crystal & symmetry & case & theory & remark & substitution energy [eV] \\
\hline
Mg2Sc2Ir4B & I4/mmm & C substituting for B, 1 in 4 & r2SCAN meta-GGA & - & 1.49 \\
AlCo$_2$Si$_2$ & P$\bar{3}$m1 & Tl-for-Al substitution (Tl$_\text{Al}$), 1 out of 6 & GGA-PBEsol & - & 3.36 \\
alpha-TeO$_2$ & - & Ir-for-Te substitution (Ir$_\text{Te}$), 1 out of 8 & SOGGA & doubtful: it includes the strain energy of another functional's geometry & 2.81 \\
Ga$_2$In$_2$BAs$_5$ & Cm & Ge-for-As substitution (Ge$_\text{As}$) (site 2 of 5), 1 out of 15 & PET-MAD-S 1.6 (machine-learned potential) & - & 1.01 \\
SrMnNiAs2 & I-4m2 & Co substituting for Mn, 1 in 5 & vdW-DF-C09 & doubtful: it includes the strain energy of another functional's geometry & 0.16 \\
NiAs-type TiSe & - & vanadium-for-Ti substitution, 1 out of 18 & r2SCAN+SOC & - & 1.32 \\
chalcopyrite CdGeAs$_2$ & I$\bar{4}$2d & Be-for-Cd substitution (Be$_\text{Cd}$), 1 out of 8 & r2SCAN meta-GGA & - & 0.27 \\
SnLa$_4$AsS$_2$ & P2/m & Si-for-As substitution (Si$_\text{As}$), 1 out of 4 & HSE06 hybrid DFT & - & 2.19 \\
RbKSn2Bi2 & P3m1 & point defect Te_Bi (site 2 of 2), 1 in 8 & rev-vdW-DF2 & doubtful: it includes the strain energy of another functional's geometry & -0.32 \\
WCu$_2$O$_4$ & P$\bar{1}$ & Ca-for-Cu substitution (Ca$_\text{Cu}$) (site 1 of 5), 1 out of 8 & r2SCAN meta-GGA & - & -4.20 \\
WAl5 & P6322 & Mo substituting for Al (site 3 of 3), 1 in 30 & HSE06 hybrid DFT & doubtful: it includes the strain energy of another functional's geometry & 0.83 \\
c-Zr$_3$N$_4$ & - & Y-for-Zr substitution (Y$_\text{Zr}$), 1 out of 12 & GGA-PBEsol & - & 1.44 \\